Simulation summary

According to PBEsol, fluorite-type NiSi<sub>2</sub> (+1% biaxial strain in the (001) plane) has a ρλ perpendicular to the c-axis of 12.48 10⁻¹⁶ Ω m², a bulk resistivity × MFP, c direction of 13.91 10⁻¹⁶ Ω m², a ΔE vs. the undeformed cell of 1.056 meV per atom and an avg. in-plane stress (+ = tension) of 1.496 GPa.
According to AM05, Pt<sub>3</sub>Mg (space group Pm-3m) (remark: without LO-TO splitting) has a highest optical phonon frequency at Γ of 290 1/cm.
According to LDA, HfTiSi (space group P4/nmm) (+0.8% uniaxial strain along [110]) has an electronic DOS in a window of about ±0.2 eV centered on the Fermi energy of 0.801 states/eV per atom, a ΔE vs. the undeformed cell of 0.665 meV per atom and a longitudinal stress in uniaxial tension (+) or compression (−) of 1.808 GPa.
At the rVV10 level, HfVS<sub>2</sub>Se<sub>2</sub> (space group P2/m) shows a V/N of 21.8 Å3/atom.